Relaxed structures from a DFT study of the reaction Si2Cl6* → SiCl2SiCl3* + Cl* on Si-terminated NiSi2(111) precovered with 7.8 Cl per nm²

They can include metastable forms and reference structures, such as a clean host or a free molecule. Learned potentials proposed many of the starting structures, and made any amorphous part.

A slab (Cl9Ni36Si72), relaxed in rev-vdW-DF2 with the first 54 atoms held:
117
Lattice="11.5344 0 0 -5.7672 9.9891 0 0 0 32.5" pbc="T T F"
Si 0 2.22 6
Si 3.845 2.22 6
Si 7.69 2.22 6
Si -1.922 5.55 6
Si 1.922 5.55 6
Si 5.767 5.55 6
Si -3.845 8.879 6
Si 0 8.879 6
Si 3.845 8.879 6
Ni 1.922 1.11 6.785
Ni 5.767 1.11 6.785
Ni 9.612 1.11 6.785
Ni 0 4.44 6.785
Ni 3.845 4.44 6.785
Ni 7.69 4.44 6.785
Ni -1.922 7.769 6.785
Ni 1.922 7.769 6.785
Ni 5.767 7.769 6.785
Si 0 0 7.57
Si 3.845 0 7.57
Si 7.69 0 7.57
Si -1.922 3.33 7.57
Si 1.922 3.33 7.57
Si 5.767 3.33 7.57
Si -3.845 6.659 7.57
Si 0 6.659 7.57
Si 3.845 6.659 7.57
Si 1.922 1.11 9.139
Si 5.767 1.11 9.139
Si 9.612 1.11 9.139
Si 0 4.44 9.139
Si 3.845 4.44 9.139
Si 7.69 4.44 9.139
Si -1.922 7.769 9.139
Si 1.922 7.769 9.139
Si 5.767 7.769 9.139
Ni 0 0 9.924
Ni 3.845 0 9.924
Ni 7.69 0 9.924
Ni -1.922 3.33 9.924
Ni 1.922 3.33 9.924
Ni 5.767 3.33 9.924
Ni -3.845 6.659 9.924
Ni 0 6.659 9.924
Ni 3.845 6.659 9.924
Si 0 2.22 10.709
Si 3.845 2.22 10.709
Si 7.69 2.22 10.709
Si -1.922 5.55 10.709
Si 1.922 5.55 10.709
Si 5.767 5.55 10.709
Si -3.845 8.879 10.709
Si 0 8.879 10.709
Si 3.845 8.879 10.709
Si -1.896 3.301 12.284
Si 1.946 3.315 12.277
Si 5.791 3.305 12.295
Si -3.819 6.641 12.314
Si 0.015 6.634 12.29
Si 3.871 6.64 12.296
Si -5.737 9.985 12.294
Si -1.898 9.981 12.295
Si 1.945 9.975 12.294
Ni 0.038 2.212 13.047
Ni 3.859 2.207 13.037
Ni 7.718 2.194 13.034
Ni -1.892 5.503 13.046
Ni 1.942 5.535 12.996
Ni 5.785 5.514 13.049
Ni 0.023 8.866 13.037
Ni 3.872 8.874 13.036
Ni -3.815 8.891 13.062
Si 5.779 1.107 13.827
Si 9.655 1.107 13.848
Si -1.894 7.733 13.79
Si 1.948 7.745 13.824
Si 5.788 7.746 13.782
Si 1.948 1.115 13.926
Si 0.045 4.415 13.903
Si 3.851 4.415 13.885
Si 7.712 4.402 13.853
Si 1.958 5.536 15.373
Si 0.081 2.203 15.478
Si 3.854 2.192 15.49
Si 7.738 2.152 15.477
Si -1.848 5.447 15.496
Si 5.784 5.451 15.528
Si -3.798 8.788 15.529
Si 0.053 8.815 15.497
Si 3.878 8.82 15.489
Ni -1.869 7.665 16.02
Ni 5.802 7.673 16.011
Ni 5.804 1.063 16.063
Ni 9.673 1.069 16.1
Ni 7.738 4.354 16.114
Ni 1.967 7.712 16.086
Ni 1.97 0.968 16.201
Ni 0.117 4.411 16.218
Ni 3.815 4.408 16.172
Si 7.734 6.577 16.916
Si -1.801 9.844 16.927
Si 5.743 9.843 16.922
Si -1.864 3.27 16.962
Si 5.773 3.27 16.993
Si 0.043 6.635 16.998
Si 3.884 6.627 16.983
Si 1.963 9.937 16.967
Si 1.984 3.99 17.587
Cl 1.965 1.953 18.264
Cl -3.814 6.631 18.986
Cl -0.257 6.835 19.035
Cl 4.199 6.838 19.014
Cl 5.654 9.75 18.994
Cl -1.714 9.757 18.997
Cl 1.971 9.983 19.04
Cl 5.753 3.249 19.07
Cl 1.981 4.661 19.556
